First-principles data

Formula & Symmetry & System & Method & Remark & Result \\
\hline
Ga4Se3S & P3m1, No. 156 & Ga-site Pb (site 2 of 4), 1 in 16 & PBE+D3(BJ) & doubtful & calculated largest gap near EF 0.220 eV \\
AlInGa2S6 & R3 & neutral S vacancy (site 2 of 2), 30-atom cell & HSEsol & doubtful & calculated largest gap near EF 1.776 eV; calculated E_gap (HOMO-LUMO) 1.776 eV \\